DFT results

| crystal | symmetry | case | method | result |
|---|---|---|---|---|
| Fe4In2O9 | P-3c1 | - | DFT-r2SCAN | mass density 6.03 g/cc; E_hull (compound itself excluded from the hull) 74 meV per atom; E_coh per atom 4.94 eV/atom |
| Os6B5 | P63/mmc | no spin | DFT-r2SCAN | mass density 16.92 g/cc; E_coh per atom 7.47 eV/atom; total density of states (TDOS) at E_F 0.222 per eV per atom |
| PmP2O6Br | P21/c, monoclinic | - | r2SCAN+rVV10 | mass density 3.49 g/cc; E_hull (compound itself excluded from the hull) 49 meV per atom |
| BiSb2Se5 | P21/m | - | r2SCAN+rVV10 | mass density 6.28 g/cc; E_hull (compound itself excluded from the hull) 22 meV per atom; E_coh per atom 3.00 eV/atom |